crystal	space group	case	method	relative volume change [%]
tetragonal Ba$_{2}$YAgO$_{4}$	P4/mmm	P = 20 GPa	HSE06	-15.88
hexagonal WNb$_{2}$S$_{6}$	P$\bar{6}$m2	P = 2 GPa	r2SCAN+D3(BJ)	-3.942
PbGeAs2	I-42d	at 4 GPa	r2SCAN	-8.785
Ag2Cu2O3	I41/amd	at 3 GPa	r2SCAN	-2.385
GeSb6S10	R-3m	at 0.5 GPa	r2SCAN+rVV10	-1.335
rhombohedral Sc$_{3}$C$_{2}$	R$\bar{3}$m	P = 10 GPa	r2SCAN	-10.50
hexagonal TlPbGeO$_{3}$F	P$\bar{6}$m2	P = 15 GPa	HSE06	-19.09
CdGeO3	R-3c	at 5 GPa	PBEsol	-2.363
tetragonal AgCu$_{2}$Cl$_{4}$	P$\bar{4}$2m	P = 4 GPa	r2SCAN	-11.52
Ga2SiGeO6	P31m	at 3 GPa	HSE06	-2.041
trigonal SiGeC$_{2}$	P3m1	P = 2 GPa	HSE06	-0.929
tetragonal W$_{3}$MoCu$_{2}$Co$_{10}$	P4/mmm	P = 2.5 GPa	r2SCAN	-0.936
tetragonal Sr$_{2}$Pd$_{4}$As$_{3}$	I$\bar{4}$m2	P = 4 GPa	r2SCAN	-3.850
tetragonal dichromium boride	-	P = 1.5 GPa	r2SCAN	-0.471
hexagonal La$_{2}$PdAs$_{2}$	P6$_{3}$/mmc	P = 0.5 GPa	r2SCAN	-0.579
rhombohedral WSnS$_{2}$Se$_{2}$	R3m	P = 1.5 GPa	r2SCAN+D3(BJ)	-3.624